Sc2YN3 (C2/m) | GLLB-SC (remark: doubtful) | electron effective mass: 0.30 mₑ
ScIn2GaN4 (P3m1), +2.4% biaxial strain in the (0001) plane | DFT (PBE) | electron effective mass: 0.13 mₑ
Cs2LiGaCl6 (P4/mmm) | DFT (PBE) | electron effective mass: 0.69 mₑ
MgSnSeTe (P3m1), fixed PbMgSeTe cell | DFT (r2SCAN) | electron effective mass: 0.38 mₑ
andalusite (Al2SiO5) | mBJ | electron effective mass: 0.48 mₑ
Cd4SnSiO8 (F-43m) | DFT (PBEsol) | electron effective mass: 0.19 mₑ
Zr3SiO8 (P-43m), under uniaxial strain of +1.2% in the [110] direction | DFT (PBEsol) | electron effective mass: 2.71 mₑ
Ti2Pb3O7 (I4/mmm), fixed Pb3Zr2O7 cell | DFT (PBEsol) | electron effective mass: 0.83 mₑ
SnGe7SSe7 (Pm), under uniaxial strain of +1.5% in the [001] direction | DFT (r2SCAN) (remark: doubtful) | electron effective mass: 0.32 mₑ
Cr2Br5 (C2/c) | DFT (r2SCAN) (remark: doubtful) | electron effective mass: 1.96 mₑ
La2LuAlO6 (Pm) | DFT (r2SCAN) | electron effective mass: 0.61 mₑ
CrLiS2 (C2/m) | DFT (PBE) | electron effective mass: 0.69 mₑ